When 39.9In2O3·30.8GeO2·18.2SnO2·11.2SiO2 glass is calculated with r²SCAN+rVV10 (remark: a learned potential made the glass), the electronic dielectric constant is 3.91 and the static dielectric constant is 12.6.
When 26.7Al2O3·47.3SnO2·15.3In2O3·10.7Ga2O3 glass is calculated with r²SCAN+rVV10 (remark: a learned potential made the glass), the electronic dielectric constant is 3.66 and the static dielectric constant is 11.3.
When amorphous Hf50Sc50 oxide is calculated with r²SCAN+rVV10 (remark: a learned potential made the glass), the electronic dielectric constant is 4.37 and the static dielectric constant is 20.4.
When 46.3Al2O3·37.4SiO2·16.3K2O glass is calculated with r²SCAN+rVV10 (remark: a learned potential made the glass; the cells have voids), the electronic dielectric constant is 2.37 and the static dielectric constant is 7.10.
We ran r²SCAN+rVV10 on 65B2O3·35Al2O3 glass (remark: a learned potential made the glass) and found that its electronic dielectric constant is 2.32 and its static dielectric constant is 4.66.
When amorphous Hf76Al12Zr12 oxide is calculated with r²SCAN+rVV10 (remark: a learned potential made the glass), the electronic dielectric constant is 4.34 and the static dielectric constant is 19.7.
When ZrO0.8N0.8 glass is calculated with r²SCAN+rVV10 (remark: a learned potential made the glass), the electronic dielectric constant is 6.58 and the static dielectric constant is 30.7.
When 75.8HfO2·9.9Al2O3·14.3TiO2 glass is calculated with r²SCAN+rVV10 (remark: a learned potential made the glass), the electronic dielectric constant is 4.32 and the static dielectric constant is 18.8.